crystal  space group  case  method  remark  result
TiSn4S9Se  Cm  sheet, 1 layer  HSE06+D3(BJ)  doubtful: differences from other cells or methods may come from unequal k-meshes, smearings or other settings  calculated direct gap Eg,dir 1.596 eV
PbSnSe2  P4/nmm  (1 0 1) slab, 8.0 Å film  mBEEF  doubtful: it includes the strain energy of another functional's geometry  γ_surf 0.18 J/m2
Zr3GeO8  I-42m  neutral germanium-on-zirconium antisite (4-fold site), 24-atom cell  r2SCAN  -  mean outward displacement of first-shell atoms from the defect site -0.242 Å; largest displacement magnitude among host-lattice atoms 0.312 Å
Ta5WC6  C2/m  silicon replacing carbon (next to 4 Ta and 2 W), 1 in 18  r2SCAN+SOC  doubtful: it includes the strain energy of another functional's geometry  substitution energy 3.33 eV
Y5Ni2Te  Fmmm  neutral tellurium self-interstitial, 32-atom cell, from the pure elements  r2SCAN  -  energy of formation -0.78 eV
CuAsTe3  P21  S substituting for As, 1 in 8  HSE06  -  substitution energy 0.55 eV
Pd5Ag4  I4/mmm  (1 0 0) slab, 16.8 Å film  HSEsol  -  average DOS within approximately ±0.2 eV of the Fermi level 0.375 states/eV per atom
ScRuNiSi2  I-4m2  (1 0 0) slab, 5.8 Å film  HSE12s  -  calculated band gap 0.00 eV
MnNi5Al2  I4/mmm  -  PBEsol  -  net magnetization 0.51 μB/atom
Ti2TaSi5Ge  P1  -  HSE03  -  atomic volume 14.4 A^3/atom
Ti3Ta2Al2C3  R-3m  neutral titanium-site vacancy (3-fold site), 40-atom cell  BEEF-vdW  -  average DOS within approximately ±0.4 eV of the Fermi level 0.420 states/eV per atom
BaCaCu2Si2  P-3m1  -  AM05  -  atomic volume 21.8 A^3/atom
Na3LaCl6  R-3  neutral sodium-site vacancy (site 1 of 2), 30-atom cell  PBEsol  -  total magnetization of the cell 1 μB; highest spin magnetic moment among all atomic sites 0.145 μB
Rb2MoO2S2  C2/c  (0 0 1) slab, 12.7 Å film  sX-LDA  -  calculated direct gap Eg,dir 2.963 eV
WRh4Pt4  I4/mmm  (001) surface, 7.8 Å film  MACE-MPA-0 (machine-learned potential)  -  γ_surf 2.33 J/m2
Zr2TiGeO8  Cmmm  (1 0 0) slab, 9.9 Å film  PBEsol  -  calculated direct gap Eg,dir 1.123 eV
SrCu2Se2  P-3m1  (11-20) slab, 8.2 Å film  rev-vdW-DF2  -  calculated band gap 0.67 eV
BiSbSTe2  P1  neutral antimony-site vacancy (6-fold site), 30-atom cell  rev-vdW-DF2  doubtful  total magnetization of the cell 0.436 μB; highest spin magnetic moment among all atomic sites 0.092 μB
FeCo4Pt  P6/mmm  -  EAM (force field)  -  frequency of the lowest Γ-point optical mode (negative values denote imaginary frequencies) -93.02 cm⁻¹
K2VCl3F  Immm  Br substituting for Cl (next to 1 V), 1 in 15  PBEsol+DMFT  not the ground state  largest lasting magnetic moment of any d shell in the paramagnetic regime 2.968 μB; instantaneous d-shell moment (maximum over sites) 3.022 μB
In3Ga2Al2As7  P1  neutral indium-on-gallium antisite (site 2 of 2), 28-atom cell  HSE06  -  calculated largest Eg near the Fermi energy 1.237 eV; calculated energy of the lowest unoccupied state relative to the highest occupied state 1.237 eV
Cs2SrCdCl6  Fm-3m  neutral strontium-site vacancy, 40-atom cell  BLYP  -  calculated largest Eg near the Fermi energy 4.150 eV; calculated energy of the lowest unoccupied state relative to the highest occupied state 0.000 eV
wolframite-type MgMoO4  P2/c  (110) surface, 3.6 Å film  HISS  -  IP 8.75 eV
NbSiC2  Pmn21  (100) surface, 6.3 Å film  PBEsol  -  electron affinity (EA) 4.24 eV